Computed values

Compound & Case & Theory & Remark & Adsorption energy (negative if bound) [eV] \\
\hline
ZnEt2 adsorbed on Si0.5Ge0.5(100)-(2×1), with one Cl on each dimer atom & coverage 0.82 per nm², intact & rev-vdW-DF2//r2SCAN+rVV10 & not checked against measurements; one random arrangement of the alloy; at best metastable, as a reacted form is lower in r2SCAN+rVV10 & -0.35 \\
Si(100)-(2×1) with one F on each dimer atom and adsorbed SiH$_3$(NiPr$_2$) & coverage 0.85 per nm², intact & RPBE-D3//r2SCAN+rVV10 & not checked against measurements; at best metastable, as a reacted form is lower in r2SCAN+rVV10 & -0.44 \\